Task: estimate the HSE result for Au2HgSiS2Se2 (C2) (constrained to the Ag2HgSiS2Se2 lattice).
Answer: lowest q = 0 optical phonon frequency ν_opt (minus sign if imaginary) 31.93 cm^-1

Task: estimate the PET-MAD-S 1.6 (machine-learned potential) result for ZrTi3N2 (Amm2).
Answer: ω_max(Γ) of the simulation cell 603.4 cm^-1 and alloy formation enthalpy from the Pnnm parent compounds Zr2N and Ti2N 44.86 meV atom⁻¹

Q: What does PET-MAD-S 1.6 (machine-learned potential) give for Ra2YMoO6 (Fm-3m)?
A: The longitudinal sound speed in the polycrystalline material is 5.048 km/s, the transverse elastic wave velocity in the polycrystal is 2.811 km/s and the θ_D from the mean sound velocity is 374.9 K.

Q: What does PBEsol+DMFT give for Hf2WRu (P4/mmm)?
A: The largest local d moment surviving at long times in the paramagnet is 0.063 Bohr magnetons, the max. d-shell μ_inst is 1.468 Bohr magnetons and the ratio of the quasiparticle effective mass to the band mass is 1.025.

Q: What does r²SCAN give for Cd4ZnTe5 (R3m)?
A: The volume is 33.9 Å^3/atom.

Q: What does SCAN+rVV10 give for SiWO5 (C2/c)?
A: The volume is 12.3 Å^3/atom.

Q: What does LDA give for NbMoSi4 (P4/mmm)?
A: The D(E) averaged from about 0.2 eV below to about 0.2 eV above E_F is 0.238 states/eV per atom.

Q: What does HSE give for Al2InGa2As5 (Cm) ((010)-plane biaxial strain: +2.4%)?
A: The maximum first-shell bond length around indium is 2.674 Å and the strain along the (010) plane normal is -1.225 %.

Task: estimate the GGA-PBEsol result for Sc2LaAl9 (R-3m) (remark: without LO-TO splitting).
Answer: highest phonon wavenumber at q = 0 (without LO–TO splitting) 437 cm^-1

Q: What does HSE give for MgSb2 (Pna21)?
A: The calculated minimum direct energy gap is 1.790 eV.

Task: estimate the r²SCAN result for Ba3SrMg2S6 (Cm).
Answer: conduction-band effective mass 0.47 mₑ

Q: What does GAM give for TiV2Rh9 (P-3m1)?
A: The formation energy per atom is -0.41 eV atom⁻¹.